We ran r2SCAN+rVV10 on a Si atom (in ClH2Si; bonded to 2 H and Cl, and to F of the surface) of reacted SiH2Cl2 (split into ClH2Si (on Al and F) and Cl (on Al)) on AlN(0001), with three F for every four top Al atoms (coverage 1.00 per nm²) (remark: the slab has an unscreened polarization field; other products may be lower) and found that its internuclear distance of the silicon-hydrogen bond is 1.46 Å, its internuclear distance of the silicon-chlorine bond is 2.10 Å, its d(Si–F_surf) is 1.66 Å and its Δz above the uppermost heavy atom of the adsorbate-free surface is 1.3 Å.
We ran r2SCAN+rVV10 on a Si atom (in H7NSi3; bonded to 3 H and N) of reacted trisilylamine (split into H7NSi3 (on N) and 2 × H (on Ga)) on GaN(10-10) (clean surface) (adsorbed at a surface density of 1.01 × 10¹⁴ per cm²) (remark: other products may be lower) and found that its internuclear distance of the silicon-hydrogen bond is 1.48 Å, its internuclear distance of the silicon-nitrogen bond is 1.76 Å and its Δz above the uppermost heavy atom of the adsorbate-free surface is 4.1 Å.
When a Si atom (in a molecule with no bond to the surface; bonded to 3 H and N) of intact adsorbed SiH3(NiPr2) on OH-terminated amorphous InGaZnO<sub>4</sub> (6.9 OH nm⁻²) (adsorbed at a surface density of 0.86 × 10¹⁴ per cm²) is calculated with r2SCAN+rVV10 (remark: one small patch, and a learned potential made the glass; the surface is metastable, as it has a lower form), the internuclear distance of the silicon-hydrogen bond is 1.48 Å, the internuclear distance of the silicon-nitrogen bond is 1.76 Å and the Δz above the uppermost heavy atom of the adsorbate-free surface is 0.9 Å.
We ran r2SCAN+rVV10 on a Si atom (in Cl2HSi; bonded to H and 2 Cl, and to O of the surface) of reacted SiHCl3 (split into Cl2HSi (on La and O) and Cl (on La)) on clean h-La<sub>2</sub>O<sub>3</sub>(0001) surface (adsorbed at a surface density of 0.83 × 10¹⁴ per cm²) (remark: other products may be lower) and found that its internuclear distance of the silicon-hydrogen bond is 1.46 Å, its smallest bonded Si–Cl distance is 2.06 Å, its longest Si–Cl bond length is 2.08 Å, its d(Si–O_surf) is 1.60 Å and its Δz above the uppermost heavy atom of the adsorbate-free surface is 2.2 Å.